## Pd6Cu6In2Sn [C2/m, no. 12]
PET-MAD-S 1.6 (machine-learned potential) results
formation energy from the elements: -0.25 eV per atom

## Ru2CoNi [R-3m, no. 166]
r²SCAN results
remark: doubtful
formation energy from the elements: 0.20 eV per atom

## NiPt3O8 [P-3m1]
vdW-DF-C09 results
formation energy from the elements: -0.83 eV per atom

## Ti6AlAs2 [P-62m, no. 189]
GGA-PBEsol results
formation energy from the elements: -0.67 eV per atom

## HfZrTiPtS8 [P2/m, no. 10]
r²SCAN+rVV10 results
formation energy from the elements: -1.40 eV per atom

## MgAgInSe3 [Cm, no. 8]
GGA-PBEsol results
formation energy from the elements: -0.64 eV per atom

## Ta3Sn [Pm-3n]
r²SCAN-L results
formation energy from the elements: -0.02 eV per atom

## Cu2ZnGa2Se2S3 [Cm, no. 8]
r²SCAN results
formation energy from the elements: -0.69 eV per atom

## Ga8S8Te3Se [Pmm2]
PBEsol+D3(BJ) results
remark: doubtful: it includes the strain energy of another functional's geometry
formation energy from the elements: -0.68 eV per atom

## Sn3AsTe2 [I4/mmm]
MACE-MPA-0 (machine-learned potential) results
formation energy from the elements: -0.19 eV per atom

## Ti5VRh6 [Immm]
r²SCAN results
formation energy from the elements: -0.78 eV per atom

## Cu3Nb2O8 [P-1]
r²SCAN+D3(BJ) results
remark: not the ground state; doubtful: it includes the strain energy of another functional's geometry
formation energy from the elements: -1.87 eV per atom

## Ca2ZnNAs [P21/m, no. 11]
N12 results
remark: doubtful: it includes the strain energy of another functional's geometry
formation energy from the elements: -0.69 eV per atom

## AgGaOS [P21/c, no. 14]
GGA-PBEsol results
formation energy from the elements: -0.90 eV per atom

## Ag3Cu2 [P4/mmm, no. 123]
HSE06 results
remark: doubtful: it includes the strain energy of another functional's geometry
formation energy from the elements: 0.05 eV per atom

## ZrTi2N4 [Cmcm, no. 63]
MS0 results
remark: doubtful: it includes the strain energy of another functional's geometry
formation energy from the elements: -1.63 eV per atom